Calculated properties

r²SCAN predicts that orthorhombic HfZrNi2 (Amm2) has a shortest Ni–Ni distance of 2.61 angstrom, a shortest Hf–Ni bond length of 2.65 angstrom and a shortest Zr–Ni bond length of 2.65 angstrom.
r²SCAN+rVV10 gives rhombohedral FrCmTe2 (R-3m) a Cm–Te nearest-neighbor distance of 3.16 angstrom and a shortest Fr–Te bond length of 3.86 angstrom.
r²SCAN predicts that orthorhombic WPt (Pmma) has a shortest Pt–Pt distance of 2.74 angstrom and a shortest W–W distance of 2.74 angstrom.
r²SCAN gives Sc3Ni8Ga4 (Fm-3m) a shortest Ni–Ga bond length of 2.39 angstrom, a shortest Sc–Ni bond length of 2.67 angstrom and a shortest Sc–Ga bond length of 2.68 angstrom.
r²SCAN gives monoclinic MnPt6Al5 (C2/m) a shortest Pt–Al bond length of 2.59 angstrom and a shortest Mn–Al bond length of 2.76 angstrom.
r²SCAN gives trigonal GdTbO2S (P3m1) a shortest Gd–O bond length of 2.29 angstrom, a shortest Tb–O bond length of 2.29 angstrom and a shortest Tb–S bond length of 2.89 angstrom.
r²SCAN gives tetragonal La2AgGa (P4/mmm) a shortest La–Ga bond length of 3.24 angstrom and a shortest La–Ag bond length of 3.32 angstrom.
r²SCAN gives monoclinic Eu2Ni2Al3 (C2/m) a shortest Ni–Al bond length of 2.46 angstrom and a shortest Eu–Ni bond length of 2.87 angstrom.